At the HSE03 level, cubic HfPdCuIn (F-43m) ((110)-plane biaxial strain: +1.5%) shows a volume per atom of 17.3 Å³ per atom. At the DFT-r2SCAN level, tetragonal AlScZr2 (P4mm) shows a volume per atom of 21.6 Å³ per atom. At the PET-OMat-S (machine-learned potential) level, MnPt5 (Cmmm) shows a volume per atom of 15.3 Å³ per atom. According to DFT-HSE06, hexagonal SrCuGa (P63/mmc) has a volume per atom of 24.7 Å³ per atom.